Computed values

Q: What does DFT (r2SCAN) give for a neutral Sb vacancy defect in monoclinic BiZnBaSb (C2/m) (32-atom cell)?
A: The average outward breathing displacement of the defect's nearest neighbours is -0.359 Å and the maximum displacement of a host atom from its unrelaxed position is 0.406 Å.

Task: estimate the hybrid DFT (HSE06) result for a neutral Te vacancy (site 2 of 2) in Cd2Zn5S5Te2 (R3m) (42-atom cell).
Answer: average outward breathing displacement of the defect's nearest neighbours -0.336 Å and maximum displacement of a host atom from its unrelaxed position 1.058 Å

Task: estimate the hybrid DFT (HSE06) result for a neutral O vacancy (2-fold site) in NaBiHf2O6 (R3) (40-atom cell).
Answer: average outward breathing displacement of the defect's nearest neighbours 0.147 Å and maximum displacement of a host atom from its unrelaxed position 0.542 Å

Q: What does DFT-PBEsol give for neutral antisite Te on the Ga sublattice (next to 3 Se and 1 Te) in monoclinic Ga2Se2Te (Cc) (40-atom cell)?
A: The average outward breathing displacement of the defect's nearest neighbours is 0.286 Å and the maximum displacement of a host atom from its unrelaxed position is 0.574 Å.

Q: What does DFT (r2SCAN) give for a neutral Ni vacancy defect in cubic Ni4PtMo (F-43m) (24-atom cell)?
A: The average outward breathing displacement of the defect's nearest neighbours is -0.131 Å and the maximum displacement of a host atom from its unrelaxed position is 0.155 Å.

Task: estimate the DFT (r2SCAN) result for a neutral In vacancy defect in monoclinic In2Ag6Au (C2/m) (36-atom cell).
Answer: average outward breathing displacement of the defect's nearest neighbours -0.060 Å and maximum displacement of a host atom from its unrelaxed position 0.119 Å

Q: What does DFT-PBEsol give for a neutral N vacancy defect in β-gallium nitride (32-atom cell)?
A: The average outward breathing displacement of the defect's nearest neighbours is -0.047 Å and the maximum displacement of a host atom from its unrelaxed position is 0.047 Å.

Task: estimate the r²SCAN+D3(BJ) result for a neutral Se vacancy (site 1 of 8) in TiSnPt2Se8 (P3m1) (36-atom cell).
Answer: average outward breathing displacement of the defect's nearest neighbours 0.384 Å and maximum displacement of a host atom from its unrelaxed position 0.403 Å